Calculated properties

When La2Au7Zn12 (No. 147) is calculated with r2SCAN, the theoretical band gap Eg is 0.00 eV.

When Sr2As6O11 (No. 1) is calculated with HSE06, the theoretical band gap Eg is 4.26 eV.

We ran HSE06 on C24H8 (No. 36) and found that its theoretical band gap Eg is 1.65 eV.

We ran HSE06 on ZrSb(PO4)3 (No. 161) and found that its theoretical band gap Eg is 4.40 eV.